Simulation summary

vdW-DF-cx gives InGeTe4 in Cmc21 (at 1.5 GPa) a density of states within about 0.4 eV of the Fermi energy of 0.495 states/eV per atom.